Calculated properties

Task: estimate the DFT-LDA result for CrCdInBr6 [P312].
Answer: calculated bandgap 0.80 eV

Task: estimate the SOGGA result for Lu2NBi [P4/nmm] (pressure: 4 GPa).
Answer: calculated bandgap 0.00 eV

Q: What does r²SCAN give for Al2IrCrO8 [Cmmm]?
A: The calculated bandgap is 0.00 eV.

Q: What does sX-LDA give for Al2Li3La [P6/mmm] (+1% axial strain in the [11-20] direction)?
A: The calculated bandgap is 0.00 eV.

Task: estimate the BEEF-vdW result for GeSi5 [P2/c] (+1% (001) biaxial strain).
Answer: calculated bandgap 0.58 eV

Q: What does DSH give for ordered Ba0.5Sr0.5Bi2O6 [C2/m]?
A: The calculated bandgap is 3.77 eV.

Task: estimate the HSE result for Bi2Se3 [R-3m].
Answer: calculated bandgap 0.00 eV
When it is measured, the band gap is 0.29 eV.

Task: estimate the MS-B86bl result for Ti2TaPb3O9 [P-3m1].
Answer: calculated bandgap 0.00 eV

Q: What does GAM give for TlAg2KSe2 [P-3m1]?
A: The calculated bandgap is 0.24 eV.

Q: What does DFT-LDA give for BiTlCs2Cl6 [Fm-3m]?
A: The calculated bandgap is 1.24 eV.

Q: What does HSE give for Sc3Cu3SeS5 [P31m]?
A: The calculated bandgap is 1.94 eV.

Q: What does DD-RSH-CAM give for NbBiSr2O6 [C2/m]?
A: The calculated bandgap is 3.55 eV.

Q: What does HSEsol give for SnAlRu3Y [P-6m2]?
A: The calculated bandgap is 0.00 eV.

Q: What does GGA-PBEsol give for Mg3Y2Co2 [Cmmm] (+2.4% shear strain between [100] and [010])?
A: The calculated bandgap is 0.00 eV.

Task: estimate the GGA-PBEsol result for Cu4BaSb2 [R-3m].
Answer: calculated bandgap 0.00 eV

Q: What does HSE give for ordered Mg0.125Cd0.75Zn0.125S [P-42m] (pressure: 1 GPa)?
A: The calculated bandgap is 2.57 eV.